DFT results

- bare Si(100), with buckled dimers (p(2×2)), surface Si atom (bonded to 3 Si, and to Cl of the adsorbate; 0.4 Å below the adsorbate-free surface's top heavy atom) beside reacted MoO2Cl2 (split into ClMoO2 (on Si) and Cl (on Si)), coverage 0.85 per nm²: PBEsol ΔSCF on r2SCAN+rVV10 geometries (remark: its lab check passed, but had no case like this; other products may be lower) core-level Si 2p3/2 binding energy (from the vacuum level of the adsorbate-free surface, calibrated to one measured line) 105.07 eV, core-level Si 2p3/2 binding-energy shift (relative to the substrate's own line) 0.73 eV